crystal; space group; case; functional; remark; result
InMe3 adsorbed on Si(111), with one F on each top Si atom; -; non-dissociative adsorption, θ = 0.87 nm⁻²; rev-vdW-DF2//r2SCAN+rVV10; "not checked against measurements; an idealized termination"; binding energy to the surface (negative if bound) -0.30 eV
β-Si3N4(10-10) with 4.5 NH2 and 4.5 NH per nm², after replacing 4.5 NH2 per nm² by Br; -; 1.32 nm² cell; r2SCAN+rVV10; -; "mean net atomic charge (Bader) of added Br with 1 Si neighbors -0.72 e; mean Br-Si bond length for added Br bonded to 1 Si 2.255 Å"
Ir in place of one Si atom 5.0 Å below the Si/Ti-terminated TiSi(210) surface; -; axes b < c < a; rev-vdW-DF2; -; "height of the iridium atom over the uppermost atoms of the pristine surface -4.86 Å; Ir displacement from the ideal lattice site 0.14 Å; nearest-neighbor Ir–Si distance 2.42 Å; nearest-neighbor Ir–Ti distance 2.53 Å; Bader effective charge of Ir -2.01 e; max. host atom displacement 0.12 Å"
the reaction Mo(cyclo[C(CH2)CHCHCHCHCH])* → Mo* + cyclo[C(CH2)CHCHCHCHCH]* on Mo(110); -; -; harmonic transition-state theory on r2SCAN+rVV10//rev-vdW-DF2; "the same calculation in rev-vdW-DF2 missed its lab check on barriers; an adsorbate's ring lies on the surface, and has nearly left its metal"; "base-10 logarithm of the forward reaction rate constant in s⁻¹ at 200 °C 5.8; base-10 logarithm of the forward reaction rate constant in s⁻¹ at 300 °C 7.0; base-10 logarithm of the forward reaction rate constant in s⁻¹ at 400 °C 7.9"
metathesis reaction HfI4 + SiH(CH3)3 → HfHI3 + SiI(CH3)3 in the gas phase; -; -; PW6B95-D3(BJ)//ωB97X-D3(BJ); "not checked against measurements; the saddle lies below the separated products"; enthalpy barrier at 298 K with respect to the free reactants on the singlet potential energy surface 81.6 kJ/mol
rutile TiO2; P42/mnm; Tc on Ti's site, charge +2, spin 1/2, about C2 symmetry, nucleus: Ti with 6 O at 1.87 to 2.04 Å, 3.04 Å from the atom with the most spin, mean of 2 alike; hybrid DFT (HSE06); not checked against measurements; "quadrupole coupling constant eQV_zz/h for titanium-47 -16.8 MHz; η_Q 0.31"
rhodium aluminide; Pm-3m; Ca_Rh, chemical potentials bounded by the elemental phases or spontaneous vacancy formation, competing compounds not considered; optB86b-vdW on r2SCAN geometries; "not checked against measurements; may not be converged with the cell's size"; "dissolution energy of Ca from bulk Ca (Rh-rich) 3.73 eV; dissolution energy of Ca from bulk Ca (Al-rich) 1.99 eV"
the aqueous cleavage of the Mo-O bond of MoO2(OH)-OMoO2OH (a cluster model of MoO3) by HF2⁻ with NH4⁺; -; 3 further explicit waters, etchant at 1 mol/L, its parts already together, a path on which the metal first binds the new group; r2SCAN-D4/SMD//B3LYP-D4; "this method missed its lab check; the change with temperature is unreliable; a lower path may exist; the metal has fewer neighbors than in many solids, so may react far more easily than its film; the metal may hold too few waters; ωB97M-V's barriers on metals are below measured ones; forms with a further bridge, which can be much lower, were left out"; log₁₀(k_TST/s⁻¹) per bond (80 °C, [preassociated etchant] = 1 M) 8.6
LaF3(0001); -; ligand transfer F* + SiF2Cl2 → Cl* + SiF3Cl, which hands Cl to a top La atom (originally bonded to 9 F), 1.33 nm² cell; RPBE//r2SCAN+rVV10; "r2SCAN+rVV10 missed its lab check on barriers; a higher saddle may lie on the way; a more strongly bound state lies off this path; other bonds change too"; E_a,overall (largest rise from any state to a later one, incl. desorption) 0.58 eV
SiMe3(NMe2) adsorbed on GaAs(110), with one OH on each top Ga and one H on each top As; -; non-dissociative adsorption, θ = 0.74 nm⁻²; r2SCAN+rVV10; "the surface is metastable, as it has a lower form; at best metastable, as a reacted form is lower in r2SCAN+rVV10"; "minimum H-bond length, surface O-H···N (H···acceptor distance) 1.83 Å; largest adsorption-induced change in Si-N bond length 0.017 Å; largest adsorption-induced change in C-N bond length 0.013 Å; largest adsorption-induced change in Si-C bond length -0.012 Å"
gaseous Mo(CO)5(py); -; name: pentacarbonyl(pyridine)molybdenum; r2SCAN-D4//ωB97X-D3(BJ); not checked against measurements; "vertical ionization potential 7.61 eV; adiabatic ionisation potential (AIP) 7.43 eV; vertical electron affinity EA_v 0.74 eV; EA_adiab 0.97 eV; vertical photodetachment energy of the anion 1.01 eV"
surface-bound SiClF2 on (210)-oriented HfSi (silicon termination, axial lengths b < c < a); -; -; rev-vdW-DF2; this method missed its lab check; formation energy w.r.t. HF(g) + SiH4(g) + HCl(g) + H2(g) -4.71 eV
otherwise clean InSb(110) surface; -; "reaction C(CH3)3* → H* + CH2C(CH3)2(g) (β-hydride elimination; the group's β H atom goes to the In atom that bore the alkyl) at two bonded surface atoms (In-C(CH3)3 and bare Sb), in-plane supercell area 1.80 nm²"; r2SCAN+rVV10; -; length of the newly formed H-In bond in the product 1.74 Å
the gas-phase dissociative ionization e⁻ + V(NtBu)H3 → VH3 + NtBu⁺ (rearranged) + 2 e⁻; -; -; B2GP-PLYP-D3(BJ)//ωB97X-D3(BJ); "not checked against measurements; the double hybrid and the other functionals disagree"; thermodynamic energy threshold E_thr at 0 K 11.22 eV
Ru2Al3; I4/mmm; randomly placed interstitial C atoms, 6.0 per 100 lattice sites; DFT-PBEsol; -; "volumetric mass density 6.84 g/cc; volume dilatation referred to a perfect lattice of as many sites (uncertain by no less than 0.5 percentage points) 3.3 %"
amorphous In-Ga oxide (In:Ga = 3:1); -; "H atom (neighbours Ga at 1.55 Å (which has 3 O), In at 2.28 Å (5 O); nearest O at 2.30 and 2.33 Å) at interstitial H (charge -1; as H on metal; nearest metals Ga at 1.6 Å, In at 2.3 Å, In at 3.0 Å, Ga at 3.4 Å and In at 3.5 Å)"; LAK on r2SCAN geometries; "such values missed their lab check, which had only other elements; a learned potential made the glass; usually not the lowest form at this charge; includes a lasting rearrangement of the glass"; "quadrupolar coupling C_Q(²H) 0.073 MHz; asymmetry parameter η of the electric field gradient tensor 0.27"